## a-In–Ga–Zn–O with cation ratio In:Ga:Zn = 1:2:1, O atom (bonded to 2 In and 2 Zn; 3.44 Å from the defect) at interstitial H (charge -1; as H on metal; nearest metals In at 1.7 Å, Ga at 2.5 Å, Ga at 3.1 Å, Ga at 3.1 Å and In at 3.2 Å)
DFT-r2SCAN results
remark: not checked against measurements; a learned potential made the glass; usually not the lowest form at this charge; without the cell's charged background, about 0.2 eV higher per unit of positive charge; with the core hole its sign may differ
initial-state O 1s core-level shift (CLS) from the mean O binding energy in the defect-free film: -0.30 eV
O 1s BE shift (initial state only, same atom, defective minus pristine): -0.03 eV

## amorphous In-Ga-Zn oxide (In:Ga:Zn = 1:1:2), O atom (bonded to 1 In, 1 Ga and 1 Zn; 3.48 Å from the defect) at an O vacancy holding one H (charge -1; as H on metal; the missing O was bonded to 2 Ga and 1 Zn; nearest metals Ga at 1.5 Å, Ga at 1.7 Å, Zn at 2.1 Å, Zn at 3.2 Å and Zn at 3.4 Å)
DFT-r2SCAN results
remark: not checked against measurements; a learned potential made the glass; metals trap two of the electrons, and in HSE06 such forms are almost never as stable as charge +1; without the cell's charged background, about 0.2 eV higher per unit of positive charge; with the core hole its sign may differ
initial-state O 1s core-level shift (CLS) from the mean O binding energy in the defect-free film: -0.29 eV
O 1s BE shift (initial state only, same atom, defective minus pristine): -0.12 eV

## a-Ga2O3, O atom (bonded to 4 Ga; 3.58 Å from the defect) at an O vacancy (charge +2; the missing O was bonded to 3 Ga; nearest metals Ga at 1.7 Å, Ga at 2.0 Å, Ga at 2.8 Å, Ga at 3.3 Å and Ga at 3.3 Å)
DFT-r2SCAN results
remark: not checked against measurements; a learned potential made the glass; includes a lasting rearrangement of the glass; without the cell's charged background, about 0.2 eV higher per unit of positive charge; with the core hole its sign may differ
initial-state O 1s core-level shift (CLS) from the mean O binding energy in the defect-free film: 0.52 eV
O 1s BE shift (initial state only, same atom, defective minus pristine): 0.22 eV

## amorphous In-Zn oxide (In:Zn = 1:3), O atom (bonded to 1 In and 2 Zn; 2.99 Å from the defect) at an O vacancy with one H 3.0 Å away (charge -1; as H on metal; the missing O was bonded to 1 In and 3 Zn; the metals nearest to the vacant site are Zn at 1.4 Å, Zn at 1.5 Å, In at 2.1 Å, Zn at 2.5 Å and Zn at 3.2 Å)
DFT-r2SCAN results
remark: not checked against measurements; a learned potential made the glass; it may ionize in a larger cell; metals trap two of the electrons, and in HSE06 such forms are almost never as stable as charge +1; without the cell's charged background, about 0.2 eV higher per unit of positive charge; with the core hole its sign may differ
initial-state O 1s core-level shift (CLS) from the mean O binding energy in the defect-free film: -0.25 eV
O 1s BE shift (initial state only, same atom, defective minus pristine): -0.01 eV

## a-In–Ga–Zn–O with cation ratio In:Ga:Zn = 3:2:1, O atom (bonded to 2 In and 1 Ga; 3.00 Å from the defect) at an O vacancy (charge +2; the missing O was bonded to 4 In; nearest metals In at 2.3 Å, In at 2.5 Å, In at 2.6 Å, In at 2.9 Å and In at 3.2 Å)
DFT-r2SCAN results
remark: not checked against measurements; a learned potential made the glass; without the cell's charged background, about 0.2 eV higher per unit of positive charge; with the core hole its sign may differ
initial-state O 1s core-level shift (CLS) from the mean O binding energy in the defect-free film: -0.26 eV
O 1s BE shift (initial state only, same atom, defective minus pristine): 0.29 eV

## amorphous In-Ga oxide (In:Ga = 3:1), O atom (bonded to 1 In and 2 Ga; to 2 In and 2 Ga without the defect; 3.70 Å from the defect) at interstitial H (charge +1; as a hydroxyl; nearest metals Ga at 2.4 Å, In at 2.6 Å, In at 2.7 Å, In at 2.9 Å and In at 3.1 Å)
DFT-r2SCAN results
remark: not checked against measurements; a learned potential made the glass; without the cell's charged background, about 0.2 eV higher per unit of positive charge; with the core hole its sign may differ
initial-state O 1s core-level shift (CLS) from the mean O binding energy in the defect-free film: 0.03 eV
O 1s BE shift (initial state only, same atom, defective minus pristine): 0.14 eV

## amorphous In-Ga-Zn oxide (In:Ga:Zn = 2:1:1), O atom (bonded to 1 In and 3 Zn; 2.50 Å from the defect) at an O vacancy holding one H (charge -1; as H on metal; the missing O was bonded to 1 In, 1 Ga and 1 Zn; nearest metals Zn at 1.5 Å, Ga at 1.8 Å, In at 2.0 Å, Ga at 2.7 Å and Zn at 3.5 Å)
DFT-r2SCAN results
remark: not checked against measurements; a learned potential made the glass; the structure isn't a minimum in HSE06; it may ionize in a larger cell; metals trap two of the electrons, and in HSE06 such forms are almost never as stable as charge +1; without the cell's charged background, about 0.2 eV higher per unit of positive charge; with the core hole its sign may differ
initial-state O 1s core-level shift (CLS) from the mean O binding energy in the defect-free film: -0.07 eV
O 1s BE shift (initial state only, same atom, defective minus pristine): -0.10 eV

## a-Ga-Zn-O (cation ratio Ga:Zn = 1:1), O atom (bonded to 2 Ga and 2 Zn; 3.41 Å from the defect) at an O vacancy holding one H (charge -1; as H on metal; the missing O was bonded to 2 Ga and 1 Zn; nearest metals Ga at 1.2 Å, Ga at 1.7 Å, Zn at 2.7 Å, Ga at 3.5 Å and Zn at 3.6 Å)
DFT-r2SCAN results
remark: not checked against measurements; a learned potential made the glass; metals trap two of the electrons; without the cell's charged background, about 0.2 eV higher per unit of positive charge; with the core hole its sign may differ
initial-state O 1s core-level shift (CLS) from the mean O binding energy in the defect-free film: 0.36 eV
O 1s BE shift (initial state only, same atom, defective minus pristine): 0.00 eV

## a-In–Ga–Zn–O with cation ratio In:Ga:Zn = 10:1:1, O atom (bonded to 2 In and 1 Ga; 3.17 Å from the defect) at interstitial H (charge -1; as a hydroxyl; nearest metals In at 2.4 Å, In at 2.7 Å, In at 2.8 Å, Ga at 2.9 Å and In at 3.4 Å)
DFT-r2SCAN results
remark: not checked against measurements; a learned potential made the glass; the structure isn't a minimum in HSE06; it may ionize in a larger cell; metals trap two of the electrons, and in HSE06 such forms are almost never as stable as charge +1; includes a lasting rearrangement of the glass; without the cell's charged background, about 0.2 eV higher per unit of positive charge; with the core hole its sign may differ
initial-state O 1s core-level shift (CLS) from the mean O binding energy in the defect-free film: 0.23 eV
O 1s BE shift (initial state only, same atom, defective minus pristine): -0.16 eV

## a-In-Ga-O (cation ratio In:Ga = 1:5), O atom (bonded to 1 In and 2 Ga; 2.85 Å from the defect) at an O vacancy holding one H (charge -1; as H on metal; the missing O was bonded to 1 In and 2 Ga; nearest metals Ga at 1.4 Å, Ga at 1.6 Å, In at 2.4 Å, Ga at 2.9 Å and Ga at 3.4 Å)
DFT-r2SCAN results
remark: not checked against measurements; a learned potential made the glass; metals trap two of the electrons, and in HSE06 such forms are almost never as stable as charge +1; without the cell's charged background, about 0.2 eV higher per unit of positive charge; with the core hole its sign may differ
initial-state O 1s core-level shift (CLS) from the mean O binding energy in the defect-free film: -0.79 eV
O 1s BE shift (initial state only, same atom, defective minus pristine): -0.34 eV

## a-In-Ga-O (cation ratio In:Ga = 1:2), O atom (bonded to 2 In and 2 Ga; 3.51 Å from the defect) at an O vacancy (charge +2; the missing O was bonded to 3 In and 1 Ga; nearest metals In at 2.3 Å, In at 2.3 Å, Ga at 2.5 Å, In at 2.9 Å and Ga at 3.6 Å)
DFT-r2SCAN results
remark: not checked against measurements; a learned potential made the glass; includes a lasting rearrangement of the glass; without the cell's charged background, about 0.2 eV higher per unit of positive charge; with the core hole its sign may differ
initial-state O 1s core-level shift (CLS) from the mean O binding energy in the defect-free film: 0.25 eV
O 1s BE shift (initial state only, same atom, defective minus pristine): 0.26 eV

## a-In–Ga–Zn–O with cation ratio In:Ga:Zn = 1:4:1, O atom (bonded to 1 In, 2 Ga and 1 Zn; 2.43 Å from the defect) at interstitial H (charge -1; as H on metal; nearest metals Ga at 1.7 Å, Ga at 1.8 Å, Ga at 2.6 Å, Zn at 2.7 Å and In at 3.1 Å)
DFT-r2SCAN results
remark: not checked against measurements; a learned potential made the glass; usually not the lowest form at this charge; without the cell's charged background, about 0.2 eV higher per unit of positive charge; with the core hole its sign may differ
initial-state O 1s core-level shift (CLS) from the mean O binding energy in the defect-free film: 0.41 eV
O 1s BE shift (initial state only, same atom, defective minus pristine): 0.00 eV

## amorphous In-Ga-Zn oxide (In:Ga:Zn = 2:3:1), O atom (bonded to 1 In and 2 Ga; to 2 Ga without the defect; 3.26 Å from the defect) at an O vacancy holding one H (charge +1; as H on metal; the missing O was bonded to 1 In, 2 Ga and 1 Zn; nearest metals Ga at 1.8 Å, Zn at 2.2 Å, In at 2.4 Å, Ga at 3.1 Å and Zn at 3.5 Å)
DFT-r2SCAN results
remark: not checked against measurements; a learned potential made the glass; includes a lasting rearrangement of the glass; without the cell's charged background, about 0.2 eV higher per unit of positive charge; with the core hole its sign may differ
initial-state O 1s core-level shift (CLS) from the mean O binding energy in the defect-free film: 0.04 eV
O 1s BE shift (initial state only, same atom, defective minus pristine): -0.01 eV

## a-In–Ga–Zn–O with cation ratio In:Ga:Zn = 3:1:2, O atom (bonded to 2 In, 1 Ga and 1 Zn; 2.57 Å from the defect) at an O vacancy with one H 2.8 Å away (charge -1; as H on metal; the missing O was bonded to 2 In, 1 Ga and 1 Zn; the metals nearest to the vacant site are In at 1.5 Å, In at 2.1 Å, Zn at 2.2 Å, Ga at 2.2 Å and Ga at 3.4 Å)
DFT-r2SCAN results
remark: not checked against measurements; a learned potential made the glass; metals trap two of the electrons, and in HSE06 such forms are almost never as stable as charge +1; without the cell's charged background, about 0.2 eV higher per unit of positive charge; with the core hole its sign may differ
initial-state O 1s core-level shift (CLS) from the mean O binding energy in the defect-free film: 0.39 eV
O 1s BE shift (initial state only, same atom, defective minus pristine): 0.06 eV

## a-In-Ga-O (cation ratio In:Ga = 2:1), interstitial H (charge -1; with two electrons trapped on metals)
DFT-r2SCAN results
remark: not checked against measurements; a learned potential made the glass; without the cell's charged background, about 0.2 eV higher per unit of positive charge; with the core hole its sign may differ; most sites may ionize in a larger cell; some sites aren't minima in HSE06; some sites include a lasting rearrangement of the glass; most sites are probably less stable than at charge +1
defect-induced change in the average initial-state 1s binding energy of the same non-hydroxyl oxygen atoms within 4 Å of the defect (mean across 33 sites): -0.05 eV
O 1s core-level shift ΔEB in the initial-state approximation, averaged over O within 4 Å of the defect excluding hydroxyl groups and referenced to those atoms without the defect (lowest value among 33 sites): -0.38 eV
initial-state O 1s binding energy shift (averaged over non-hydroxyl O within 4 Å of the defect, relative to the same atoms in the defect-free structure, maximum of 33 sites): 0.17 eV

## a-In-Zn-O (cation ratio In:Zn = 5:1), O atom (bonded to 4 In; 3.42 Å from the defect) at an O vacancy holding two H (charge +2; as one H on metal and a hydroxyl; the missing O was bonded to 2 In and 1 Zn; nearest metals Zn at 1.8 Å, In at 2.2 Å, In at 2.5 Å, In at 3.4 Å and In at 3.4 Å)
DFT-r2SCAN results
remark: not checked against measurements; a learned potential made the glass; without the cell's charged background, about 0.2 eV higher per unit of positive charge; with the core hole its sign may differ
initial-state O 1s core-level shift (CLS) from the mean O binding energy in the defect-free film: 0.03 eV
O 1s BE shift (initial state only, same atom, defective minus pristine): 0.13 eV

## a-In-Zn-O (cation ratio In:Zn = 2:1), O atom (bonded to 4 In; 3.62 Å from the defect) at an O vacancy holding two H (charge +2; as one H on metal and a hydroxyl; the missing O was bonded to 1 In and 2 Zn; nearest metals Zn at 1.7 Å, In at 2.1 Å, Zn at 2.5 Å, In at 3.4 Å and In at 3.5 Å)
DFT-r2SCAN results
remark: not checked against measurements; a learned potential made the glass; without the cell's charged background, about 0.2 eV higher per unit of positive charge; with the core hole its sign may differ
initial-state O 1s core-level shift (CLS) from the mean O binding energy in the defect-free film: 0.32 eV
O 1s BE shift (initial state only, same atom, defective minus pristine): 0.09 eV

## a-In–Ga–Zn–O with cation ratio In:Ga:Zn = 1:3:6, O atom (bonded to 1 In and 2 Zn; 3.44 Å from the defect) at interstitial H (charge -1; as a hydroxyl; nearest metals Ga at 2.3 Å, Zn at 2.3 Å, Zn at 2.6 Å, Zn at 2.7 Å and Zn at 2.8 Å)
DFT-r2SCAN results
remark: not checked against measurements; a learned potential made the glass; metals trap two of the electrons, and in HSE06 such forms are almost never as stable as charge +1; without the cell's charged background, about 0.2 eV higher per unit of positive charge; with the core hole its sign may differ
initial-state O 1s core-level shift (CLS) from the mean O binding energy in the defect-free film: -0.54 eV
O 1s BE shift (initial state only, same atom, defective minus pristine): -0.32 eV

## a-Ga-Zn-O (cation ratio Ga:Zn = 1:5), O atom (bonded to 4 Zn; 3.96 Å from the defect) at an O vacancy (charge 0; the missing O was bonded to 1 Ga and 3 Zn; nearest metals Ga at 1.5 Å, Zn at 1.6 Å, Zn at 2.7 Å, Zn at 2.8 Å and Zn at 3.1 Å)
DFT-r2SCAN results
remark: not checked against measurements; a learned potential made the glass; with the core hole its sign may differ
initial-state O 1s core-level shift (CLS) from the mean O binding energy in the defect-free film: 0.04 eV
O 1s BE shift (initial state only, same atom, defective minus pristine): -0.07 eV

## a-Ga-Zn-O (cation ratio Ga:Zn = 2:1), O atom (bonded to 2 Ga and 1 Zn; 2.95 Å from the defect) at an O vacancy (charge 0; the missing O was bonded to 3 Ga; nearest metals Ga at 1.6 Å, Ga at 1.7 Å, Zn at 3.4 Å, Zn at 3.4 Å and Ga at 3.5 Å)
DFT-r2SCAN results
remark: not checked against measurements; a learned potential made the glass; includes a lasting rearrangement of the glass; with the core hole its sign may differ
initial-state O 1s core-level shift (CLS) from the mean O binding energy in the defect-free film: -0.24 eV
O 1s BE shift (initial state only, same atom, defective minus pristine): 0.03 eV

## amorphous In2O3, O atom (bonded to 4 In; 4.00 Å from the defect) at interstitial H (charge -1; as H on metal; nearest metals In at 1.8 Å, In at 2.0 Å, In at 3.1 Å, In at 3.2 Å and In at 3.2 Å)
DFT-r2SCAN results
remark: not checked against measurements; a learned potential made the glass; usually not the lowest form at this charge; without the cell's charged background, about 0.2 eV higher per unit of positive charge; with the core hole its sign may differ
initial-state O 1s core-level shift (CLS) from the mean O binding energy in the defect-free film: 0.10 eV
O 1s BE shift (initial state only, same atom, defective minus pristine): -0.04 eV

## a-In–Ga–Zn–O with cation ratio In:Ga:Zn = 1:3:2, O atom (bonded to 2 Ga and 1 Zn; 3.09 Å from the defect) at interstitial H (charge +1; as a hydroxyl; nearest metals Zn at 2.3 Å, In at 2.6 Å, Ga at 2.8 Å, Zn at 2.9 Å and Ga at 2.9 Å)
DFT-r2SCAN results
remark: not checked against measurements; a learned potential made the glass; includes a lasting rearrangement of the glass; without the cell's charged background, about 0.2 eV higher per unit of positive charge; with the core hole its sign may differ
initial-state O 1s core-level shift (CLS) from the mean O binding energy in the defect-free film: -0.45 eV
O 1s BE shift (initial state only, same atom, defective minus pristine): -0.17 eV

## amorphous Ga-Zn oxide (Ga:Zn = 5:1), O atom (bonded to 2 Ga and 2 Zn; 3.74 Å from the defect) at an O vacancy holding two H (charge 0; as two H on metals; the missing O was bonded to 3 Ga; nearest metals Ga at 1.8 Å, Ga at 2.1 Å, Ga at 2.2 Å, Ga at 3.1 Å and Zn at 3.4 Å)
DFT-r2SCAN results
remark: not checked against measurements; a learned potential made the glass; with the core hole its sign may differ
initial-state O 1s core-level shift (CLS) from the mean O binding energy in the defect-free film: 0.47 eV
O 1s BE shift (initial state only, same atom, defective minus pristine): 0.07 eV

## a-In-Zn-O (cation ratio In:Zn = 1:5), O atom (bonded to 2 In and 2 Zn; 3.10 Å from the defect) at interstitial H (charge -1; as a hydroxyl; nearest metals Zn at 2.5 Å, Zn at 2.6 Å, Zn at 2.6 Å, Zn at 2.7 Å and In at 2.7 Å)
DFT-r2SCAN results
remark: not checked against measurements; a learned potential made the glass; it may ionize in a larger cell; metals trap two of the electrons, and in HSE06 such forms are almost never as stable as charge +1; includes a lasting rearrangement of the glass; without the cell's charged background, about 0.2 eV higher per unit of positive charge; with the core hole its sign may differ
initial-state O 1s core-level shift (CLS) from the mean O binding energy in the defect-free film: -0.32 eV
O 1s BE shift (initial state only, same atom, defective minus pristine): -0.28 eV

## a-In–Ga–Zn–O with cation ratio In:Ga:Zn = 4:1:1, O atom (bonded to 4 In; 3.63 Å from the defect) at interstitial H (charge +1; as a hydroxyl; nearest metals In at 2.7 Å, Zn at 2.7 Å, Zn at 2.8 Å, In at 2.8 Å and In at 2.9 Å)
DFT-r2SCAN results
remark: not checked against measurements; a learned potential made the glass; without the cell's charged background, about 0.2 eV higher per unit of positive charge; with the core hole its sign may differ
initial-state O 1s core-level shift (CLS) from the mean O binding energy in the defect-free film: 0.01 eV
O 1s BE shift (initial state only, same atom, defective minus pristine): 0.26 eV

## a-In–Ga–Zn–O with cation ratio In:Ga:Zn = 2:1:3, O atom (bonded to 2 In and 2 Zn; 2.97 Å from the defect) at an O vacancy holding one H (charge +1; as H on metal; the missing O was bonded to 4 In; nearest metals In at 2.1 Å, In at 2.2 Å, In at 2.4 Å, In at 2.7 Å and Zn at 3.0 Å)
DFT-r2SCAN results
remark: not checked against measurements; a learned potential made the glass; without the cell's charged background, about 0.2 eV higher per unit of positive charge; with the core hole its sign may differ
initial-state O 1s core-level shift (CLS) from the mean O binding energy in the defect-free film: 0.17 eV
O 1s BE shift (initial state only, same atom, defective minus pristine): 0.12 eV

## a-In-Ga-O (cation ratio In:Ga = 1:1), O atom (bonded to 3 In; 2.45 Å from the defect) at an O vacancy holding two H (charge +2; as one H on metal and a hydroxyl; the missing O was bonded to 2 In and 2 Ga; nearest metals Ga at 2.0 Å, In at 2.3 Å, Ga at 2.3 Å, In at 3.0 Å and In at 3.3 Å)
DFT-r2SCAN results
remark: not checked against measurements; a learned potential made the glass; without the cell's charged background, about 0.2 eV higher per unit of positive charge; with the core hole its sign may differ
initial-state O 1s core-level shift (CLS) from the mean O binding energy in the defect-free film: -0.98 eV
O 1s BE shift (initial state only, same atom, defective minus pristine): 0.22 eV

## a-In–Ga–Zn–O with cation ratio In:Ga:Zn = 3:1:1, O atom (bonded to 2 In, 1 Ga and 1 Zn; 3.98 Å from the defect) at interstitial H (charge +1; as a hydroxyl; nearest metals Ga at 2.4 Å, In at 2.6 Å, Ga at 2.6 Å, In at 2.9 Å and In at 2.9 Å)
DFT-r2SCAN results
remark: not checked against measurements; a learned potential made the glass; without the cell's charged background, about 0.2 eV higher per unit of positive charge; with the core hole its sign may differ
initial-state O 1s core-level shift (CLS) from the mean O binding energy in the defect-free film: 0.13 eV
O 1s BE shift (initial state only, same atom, defective minus pristine): 0.07 eV